Computed values

compound & case & functional & remark & smallest bond length d(Zr–O) [Å] & longest Zr-O bond distance [Å] & Zr–O bond length to the adsorbate [Å] & Zr–C bond length to the adsorbate [Å] \\
\hline
hydroxylated monoclinic ZrO2(-111), with 4.5 bridging OH per nm² & surface Zr atom (bonded to 6 O, and to O and C of the adsorbate; 1.3 Å below the adsorbate-free surface's top heavy atom) beside intact adsorbed CO2, coverage 0.75 per nm² & r2SCAN+rVV10 & a bond of the surface opens & 2.05 & 2.30 & 2.28 & 2.66 \\